Simulation summary

With HSE06, we obtain for a Si dangling bond back-bonded to three C atoms near the SiO2/4H-SiC(11-20) interface (4H-SiC side, 0.8 Å from interface no. 2) (remark: one site in one model; this method failed its lab check) a vertical 0-to--1 level measured from the valence band maximum of 4H-SiC of 3.51 eV, a Franck-Condon shift in the final state of the 0 → -1 charge transition of 0.57 eV, a vertical -1-to-0 level measured from the valence band maximum of 4H-SiC of 2.15 eV, a Franck-Condon shift in the final state of the -1 → 0 charge transition of 0.79 eV and a ΔQ between the relaxed geometries of charge states 0 and -1 of 1.8 amu^½ Å.